Simulation summary

According to DFT-r2SCAN, C1 Hf6 N5 in No. 12 has a volume of 11.8 Å³ per atom.
According to DFT-r2SCAN, Ga3 Mn2 in No. 83 has a volume of 14.5 Å³ per atom.
At the DFT-r2SCAN level, MgTi4N5 in Immm shows a volume of 9.5 Å³ per atom.
According to DFT-r2SCAN, C1 Ga1 Zr3 in No. 221 has a volume of 18.2 Å³ per atom.
At the DFT-r2SCAN level, Ge1 O8 Ti3 in No. 21 shows a volume of 11.2 Å³ per atom.
According to r2SCAN+rVV10, Br8 Na6 Zn1 in No. 225 has a volume of 26.6 Å³ per atom.
At the DFT-r2SCAN level, Mg3 Mo1 O6 in No. 146 shows a volume of 10.5 Å³ per atom.
At the DFT-PBEsol level, As2 Pd2 Pr1 in No. 139 shows a volume of 18.8 Å³ per atom.